Formula & Space group & Case & Theory & Change in volume [%] \\
\hline
Ge$_{2}$STe & #123 & pressure: 3 GPa & PBE & -4.889 \\
Sn$_{2}$S$_{3}$Se & #156 & pressure: 0.5 GPa & PBE+D3(BJ) & -1.693 \\
TlInNP & #160 & pressure: 1.5 GPa & PBEsol & -1.791 \\
Si$_{2}$Bi$_{2}$O & #139 & pressure: 2 GPa & PBE & -4.806 \\
Ce3HfO8 & P4/mmm & at 3 GPa & PBE & -1.507 \\
RuCoNiSi$_{6}$ & #107 & pressure: 6 GPa & PBEsol & -3.100 \\
La$_{3}$ScGe$_{3}$ & #187 & pressure: 1.5 GPa & LDA & -2.296 \\
TiVSi & R3m & at 12 GPa & PBEsol & -7.263 \\
Zn$_{3}$InGaO$_{6}$ & #160 & pressure: 3 GPa & PBEsol & -1.782 \\
L10 MnGa & #123 & pressure: 6 GPa & PBE & -3.858 \\
SnMoSe$_{4}$ & #164 & pressure: 3 GPa & PBE+D3(BJ) & -5.387 \\
PbSi$_{5}$C$_{5}$Sn & #156 & pressure: 1 GPa & rev-vdW-DF2 & -1.382 \\
AlGaMgO$_{4}$ & #160 & pressure: 9 GPa & PBEsol & -4.414 \\
HfW$_{2}$VN$_{2}$ & #99 & pressure: 4 GPa & LDA & -1.201 \\
MgZn$_{3}$O$_{4}$ & #156 & pressure: 12 GPa & PBEsol & -7.103 \\
Ga$_{5}$AlSb$_{6}$ & #156 & pressure: 6 GPa & r2SCAN & -8.594 \\
ZrNb$_{3}$N$_{4}$ & #166 & pressure: 6 GPa & PBE & -1.952 \\
TiTaRu$_{2}$ & #123 & pressure: 2 GPa & PBEsol & -0.786 \\
V2MoS6 & P42/mnm & at 5 GPa & r2SCAN & -3.909 \\
Pb$_{2}$HfSnO$_{6}$ & #123 & pressure: 15 GPa & r2SCAN & -6.913 \\
HfSnS$_{4}$ & #115 & pressure: 6 GPa & PBEsol & -6.294 \\
WC-type niobium nitride & - & pressure: 3 GPa & r2SCAN & -0.895 \\
Ba$_{2}$TiZrO$_{6}$ & #123 & pressure: 3 GPa & PBEsol & -1.699 \\
fct CoPt & - & pressure: 1.5 GPa & PBEsol & -0.574 \\
Cd$_{4}$Mg$_{3}$ZnTe$_{8}$ & #119 & pressure: 1.5 GPa & PBEsol & -3.379 \\
cupric oxide (CuO) & #131 & pressure: 6 GPa & PBE & -3.817 \\
Pb$_{2}$Si$_{3}$C$_{3}$Sn$_{2}$ & #160 & pressure: 4 GPa & LDA & -4.814 \\
WCrCN & #119 & pressure: 4 GPa & PBEsol & -1.209 \\
KScAg$_{4}$O$_{4}$ & #119 & pressure: 20 GPa & r2SCAN & -16.79 \\
RuCo$_{3}$Si$_{8}$ & #166 & pressure: 5 GPa & PBE & -2.635 \\
SnSi$_{4}$C$_{3}$Ge$_{2}$ & #160 & pressure: 6 GPa & LDA & -4.247 \\
tetragonal zircon BiVO4 & I41/amd & at 6 GPa & PBEsol & -4.362 \\